Computed values

Pd8Al2Sb (C2/m), (110) surface, 11.6 Å film by DFT-r2SCAN => work function Φ 4.5 eV
cubic Al2Zr3O (P4132), (001) slab, slab thickness = 7.3 Å by r2SCAN+rVV10 => work function Φ 3.5 eV
orthorhombic AlGa2PtLa (Imm2), (100) slab, slab thickness = 17.0 Å by r2SCAN+SOC => work function Φ 4.1 eV
cubic W3V (Fm-3m), (110) slab, slab thickness = 6.6 Å by DFT-PBEsol => work function Φ 4.9 eV